| Compound | Space group | System | Functional | Remark | Result |
|---|---|---|---|---|---|
| Co4AgFe | Pmm2 | - | LDA | - | magnetocrystalline anisotropy per volume (positive for an easy axis) 0.474 MJ/m³; orbital moment of the most magnetic element 0.071 μB; Poisson's ratio (Hill average) 0.323; longitudinal speed of sound in a polycrystal 5.795 km/s; transverse speed of sound in a polycrystal 2.961 km/s; elastic Debye temperature 440.7 K |
| InScBi | P4/nmm | - | SCAN | doubtful: it includes the strain energy of another functional's geometry | formation energy -0.45 eV/atom |
| NiNb2O6 | P42/mnm | - | HSE12 | - | magnetic moment 0.22 μB/atom |
| NbVS2Se2 | P-3m1 | spins alternating (0001) planes | r²SCAN+rVV10 | - | density of states within about 0.4 eV of the Fermi level 0.547 states/eV per atom; largest spin moment on one atom 1.281 μB; energy relative to the ferromagnetic start -3.34 meV per V atom |
| SnSiGeO6 | P1 | +1.6% biaxial strain in the (010) plane | HSE06@PBE | - | calculated smallest direct gap 4.979 eV |
| ordered SnS1.2Te0.8 | P3m1 | +1.6% biaxial strain in the (0001) plane | TM | - | density of states within about 0.4 eV of the Fermi level 0.239 states/eV per atom |
| Nb3Co4Ag | P3m1 | - | PET-OMat-S (machine-learned potential) | - | volume 14.8 Å³/atom |
| ZrSnSe2S2 | P-4 | at 1.5 GPa | LDA | doubtful | hole mass (harmonic mean over directions) 1.039 m_e |
| MgCd3S3Se | Pmmm | +0.75% biaxial strain in the (100) plane | HSE06 | - | volume 20.6 Å³/atom |
| In2BiAs | P-4m2 | - | r²SCAN | - | shear modulus (Hill average) 20.37 GPa; Young's modulus (Hill average) 53.12 GPa; elastic constant C11 76.81 GPa; elastic constant C12 23.42 GPa; elastic constant C13 35.38 GPa; elastic constant C33 64.42 GPa |
| SiSe2 | P-3m1 | - | LDA | - | energy relative to the P21/c structure 15.99 meV/atom |
| ordered W0.75Mo0.25O3 | I4mm | - | r²SCAN | doubtful | extinction coefficient at 589 nm 0.453 |